With PBEsol+DMFT, we obtain for Rh₃Co₄Pt (Pmm2) a largest local d moment surviving at long times in the paramagnet of 1.123 μB, a largest instantaneous d-shell magnetic moment of 1.764 μB and a mass enhancement factor of 2.277. Calculations on Ru2Ge3 (R-3c) (-0.5% biaxial strain in the (10-10) plane) with PBEsol+DMFT yield a largest local d moment surviving at long times in the paramagnet of 0.000 μB and a largest instantaneous d-shell magnetic moment of 1.417 μB. Calculations on FeCo₂Pt₄Ni (P2/m) with PBEsol+DMFT yield a largest local d moment surviving at long times in the paramagnet of 2.628 μB and a largest instantaneous d-shell magnetic moment of 2.857 μB. Calculations on Mn₃P (Cmcm) with PBEsol+DMFT yield a largest local d moment surviving at long times in the paramagnet of 1.790 μB, a largest instantaneous d-shell magnetic moment of 2.567 μB and a mass enhancement factor of 3.987. Calculations on TiAlCr₂N₄ (Pmm2) (4.5 GPa) with PBEsol+DMFT yield a largest local d moment surviving at long times in the paramagnet of 2.523 μB and a largest instantaneous d-shell magnetic moment of 2.827 μB. With PBEsol+DMFT, we obtain for β-MoB₂ (R3̄m) a largest local d moment surviving at long times in the paramagnet of 0.080 μB, a largest instantaneous d-shell magnetic moment of 1.720 μB and a mass enhancement factor of 1.077. Calculations on MgMnH₆ (P312) with PBEsol+DMFT (remark: not the ground state) yield a largest local d moment surviving at long times in the paramagnet of 3.249 μB and a largest instantaneous d-shell magnetic moment of 3.438 μB. With PBEsol+DMFT, we obtain for Sc₂CrNi₉ (P4/mmm) a largest local d moment surviving at long times in the paramagnet of 1.676 μB, a largest instantaneous d-shell magnetic moment of 2.608 μB and a mass enhancement factor of 2.309. Calculations on Co₂LiSi (Fm3̄m) with PBEsol+DMFT yield a largest local d moment surviving at long times in the paramagnet of 0.111 μB, a largest instantaneous d-shell magnetic moment of 1.333 μB and a mass enhancement factor of 1.380. With PBEsol+DMFT, we obtain for SrFe₂Se₄ (I4/m) (+1.6% (001) biaxial strain) a largest local d moment surviving at long times in the paramagnet of 1.104 μB, a largest instantaneous d-shell magnetic moment of 2.094 μB and a mass enhancement factor of 2.352. Calculations on FePd₂ (Pnma) with PBEsol+DMFT yield a largest local d moment surviving at long times in the paramagnet of 2.902 μB and a largest instantaneous d-shell magnetic moment of 3.022 μB. With PBEsol+DMFT, we obtain for Zr₄FeNiAs₂ (Pm) a largest local d moment surviving at long times in the paramagnet of 0.365 μB, a largest instantaneous d-shell magnetic moment of 1.805 μB and a mass enhancement factor of 1.159. With PBEsol+DMFT, we obtain for CaCoNiGe₂ (I4̄m2) a largest local d moment surviving at long times in the paramagnet of 0.351 μB, a largest instantaneous d-shell magnetic moment of 1.421 μB and a mass enhancement factor of 1.440. With PBEsol+DMFT, we obtain for Ti₃S₅Te (P31m) (constrained to the Hf₃S₅Te lattice) a largest local d moment surviving at long times in the paramagnet of 0.000 μB and a largest instantaneous d-shell magnetic moment of 1.430 μB. Calculations on MnFe₇ (Fm3̄m) with PBEsol+DMFT yield a largest local d moment surviving at long times in the paramagnet of 2.914 μB and a largest instantaneous d-shell magnetic moment of 3.299 μB. Calculations on Rh₂Co (C2/m) ([010] axis strained uniaxially by +0.75%) with PBEsol+DMFT yield a largest local d moment surviving at long times in the paramagnet of 0.968 μB, a largest instantaneous d-shell magnetic moment of 1.735 μB and a mass enhancement factor of 1.910. Calculations on Ni2AgCu2 (I4mm) with PBEsol+DMFT yield a largest local d moment surviving at long times in the paramagnet of 0.317 μB, a largest instantaneous d-shell magnetic moment of 1.012 μB and a mass enhancement factor of 2.110. Calculations on TaMoCo₃Al₃ (Pmm2) with PBEsol+DMFT yield a largest local d moment surviving at long times in the paramagnet of 0.661 μB, a largest instantaneous d-shell magnetic moment of 1.772 μB and a mass enhancement factor of 1.550. With PBEsol+DMFT, we obtain for Nb₂Pt (I4/mcm) a largest local d moment surviving at long times in the paramagnet of 0.106 μB, a largest instantaneous d-shell magnetic moment of 1.750 μB and a mass enhancement factor of 1.110. Calculations on Zr₃PdNi₃As₄ (Pm) with PBEsol+DMFT yield a largest local d moment surviving at long times in the paramagnet of 0.034 μB, a largest instantaneous d-shell magnetic moment of 0.996 μB and a mass enhancement factor of 1.125. With PBEsol+DMFT, we obtain for BeCu₄S₅ (R3m) (-0.5% (112̄0) biaxial strain) a largest local d moment surviving at long times in the paramagnet of 0.031 μB, a largest instantaneous d-shell magnetic moment of 0.562 μB and a mass enhancement factor of 1.037. With PBEsol+DMFT, we obtain for Pt₂Co₅Ni₃ (P3m1) (20 GPa) a largest local d moment surviving at long times in the paramagnet of 1.119 μB, a largest instantaneous d-shell magnetic moment of 1.712 μB and a mass enhancement factor of 2.245. Calculations on Ni₃Se₄ (R3̄m) with PBEsol+DMFT yield a largest local d moment surviving at long times in the paramagnet of 0.069 μB, a largest instantaneous d-shell magnetic moment of 1.085 μB and a mass enhancement factor of 1.231. With PBEsol+DMFT, we obtain for CoSb₂O₆ (P3̄1m) a largest local d moment surviving at long times in the paramagnet of 2.879 μB and a largest instantaneous d-shell magnetic moment of 2.904 μB.